Computed values

We ran r²SCAN+rVV10 on Si(111), with one H on each top Si atom, after adsorbing 2.6 HF per nm² (1.15 nm² cell) (remark: a rebuilt layer, which a real surface needn't reach; from a provisional projection) and found that its ICOHP prior to modification, averaged over the intact Si–Si back bonds of a lifted surface Si that ends up bound to 3 added F is -5.55 eV and its avg. ICOHP, intact back bonds to Si (modified surface, lifted surface Si bonded to 3 added F) is -6.17 eV.